First-principles data

- cubic Laves phase NbCo₂, [111] axis strained by +3%, remaining dimensions unchanged: SevenNet-0 (machine-learned potential) (remark: without LO-TO splitting) top zone-centre optical mode 272 cm-1